Simulation summary

Within MACE-MPA-0 (machine-learned potential), a neutral Si vacancy in Co3NiSi8 (Pm-3m) (24-atom cell, from the pure elements) is found to have an energy of formation of 1.9 eV.